DFT results

Y2Ag2TeSe3 in Cm | r2SCAN+rVV10 shifted to the HSE06 gap | refractive index n (λ → ∞) 2.86 | ε∞ 8.16 | refractive index n (λ = 589 nm) 3.32 | long-wavelength refractive-index anisotropy 0.084 | Δn at 589 nm 0.147 | energy at which direct absorption first reaches 1 per micrometre 2.08 eV
MgZn2CrN4 in Pmn21 | DFT-r2SCAN | stiffness matrix element C11 242 GPa | stiffness matrix element C12 124 GPa | stiffness matrix element C13 107 GPa | stiffness matrix element C22 245 GPa | stiffness matrix element C23 100 GPa | stiffness matrix element C33 267 GPa
monoclinic Co3OF5 in Pm, no. 6 | r2SCAN+U | average Co Bader charge 1.63 e | average O Bader charge -1.03 e | average F Bader charge -0.77 e
triclinic intermetallic Ba2Sr8Ni in P-1, no. 2 | DFT-r2SCAN | electric field gradient Vzz at Ba 2.41 ×10²¹ V/m² | barium electric field gradient (EFG) asymmetry parameter 0.37 | unsigned quadrupole coupling constant (QCC) of Ba 13.7 MHz | highest-frequency Ba NQR line 7.03 MHz | electric field gradient Vzz at Ni -0.63 ×10²¹ V/m² | nickel electric field gradient (EFG) asymmetry parameter 0.31
tetragonal rubidium chromium selenide Rb4CrSe4 in P42/nmc, no. 137 | r2SCAN+rVV10 | electric field gradient Vzz at Rb 2.82 ×10²¹ V/m² | rubidium electric field gradient (EFG) asymmetry parameter 0.54 | unsigned quadrupole coupling constant (QCC) of Rb 9.10 MHz | highest-frequency Rb NQR line 4.77 MHz | electric field gradient Vzz at Cr 1.47 ×10²¹ V/m² | chromium electric field gradient (EFG) asymmetry parameter 0.00
hexagonal intermetallic CaZn2 in P63/mmc, no. 194 | DFT-r2SCAN | rigidity modulus 33.5 GPa | modulus of elasticity in tension 83.5 GPa | Poisson ratio (ν) 0.24 | mass density 4.86 g cm⁻³ | K 54.5 GPa | universal anisotropy index A^U 0.14
monoclinic C10H6F4O4 in P21/c, no. 14 | r2SCAN+rVV10 | bulk modulus B 14 GPa
monoclinic Cs2TeSe4 in C2/m, no. 12 | r2SCAN+rVV10 | stiffness matrix element C46 -3.8 GPa
cubic intermetallic TiNi7 in Fm-3m, no. 225 | DFT-r2SCAN | lightness (L*) 83 | CIELAB a* -1 | CIE 1976 b* coordinate 0.00 | C* 1
tetragonal lanthanum platinum copper germanide LaPtCuGe2 in I-4m2, no. 119 | DFT-r2SCAN | orbital-resolved DOS at EF for La 5d (eV⁻¹ per La atom) 0.52 | orbital-resolved DOS at EF for La 4f (eV⁻¹ per La atom) 0.084 | orbital-resolved DOS at EF for Pt 5d (eV⁻¹ per Pt atom) 0.27 | orbital-resolved DOS at EF for Cu 3d (eV⁻¹ per Cu atom) 0.13 | orbital-resolved DOS at EF for Ge 4s (eV⁻¹ per Ge atom) 0.044 | orbital-resolved DOS at EF for Ge 4p (eV⁻¹ per Ge atom) 0.28
orthorhombic intermetallic CaLaNiPd in Amm2, no. 38 | DFT-r2SCAN | average Ca Bader charge 1.31 e | average La Bader charge 1.25 e | average Ni Bader charge -1.13 e | average Pd Bader charge -1.43 e
orthorhombic Zr3NiPt2ZnGa2 in Amm2, no. 38 | DFT-r2SCAN | average Zr Bader charge 1.72 e | average Ni Bader charge -0.92 e | average Pt Bader charge -1.95 e | average Zn Bader charge -0.15 e | average Ga Bader charge -0.10 e
cubic BAs | DFT-r2SCAN | electron occupation of the 2p subshell per boron atom 2.6 | electron occupation of the 4s subshell per arsenic atom 1.3 | As 4s-band center vs. VBM (occupied states) -12.40 eV | electron occupation of the 4p subshell per arsenic atom 3.1 | As 4p-band center vs. VBM (occupied states) -4.95 eV
InBi in Immm | r2SCAN+rVV10 | lightness (L*) 92 | CIELAB a* -1 | CIE 1976 b* coordinate -2 | C* 2
tetragonal Li2AmSiO4 in I-42m, no. 121 | DFT-r2SCAN | cell volume per atom 11.2 A^3/atom
AuCu3-type USn3 | DFT-r2SCAN | electron occupation of the 6d subshell per uranium atom 2.8 | DOS-weighted average of E − EF over occupied U 6d states -3.47 eV | electron occupation of the 5f subshell per uranium atom 3.1 | DOS-weighted average of E − EF over occupied U 5f states -0.99 eV | electron occupation of the 5s subshell per tin atom 1.4 | DOS-weighted average of E − EF over occupied Sn 5s states -7.27 eV